Calculations on a surface Co atom (bonded to 9 Co, and to O and Mo of the adsorbate; 0.1 Å below the adsorbate-free surface's top heavy atom) beside the adsorbed product of the step MoO2Cl* → MoO2* + Cl* (earlier: MoO2Cl2 dissociates at its bond to Cl) on clean Co(0001) (coverage 1.19 per nm²) with r²SCAN ΔSCF on r²SCAN+rVV10 geometries (remark: its lab check passed, but had no case like this; its calibration, in a metal, may not carry over; the product may have lower forms; about the mean of a spin-split line) yield a BE(Co 2p3/2) relative to the Fermi edge with single-line experimental calibration of 778.41 eV.